Simulation summary

r²SCAN+SOC run on SnAl2SrS6 in C2/c finished: valence-band spin-splitting energy = 0.00 meV, linear-in-k valence-band spin-splitting parameter = 0.00 eV Å, conduction-band spin splitting = 0.00 meV, spin-splitting parameter α of the conduction band = 0.00 eV Å
r²SCAN+SOC run on C6H8AuN3 in C2/m finished: valence-band spin-splitting energy = 0.00 meV, linear-in-k valence-band spin-splitting parameter = 0.00 eV Å, conduction-band spin splitting = 0.00 meV, spin-splitting parameter α of the conduction band = 0.00 eV Å